Simulation summary

Task: estimate the r²SCAN result for ruthenium-99 Mössbauer spectra of RuCeSi$_{3}$ (space group I4mm).
Answer: isomer shift against Ru metal (Ru) -0.13 mm/s, quadrupole coupling (Ru) -0.30 mm/s, field gradient Vzz (Ru) -3.93 ×10²¹ V/m² and field gradient's asymmetry (Ru) 0.08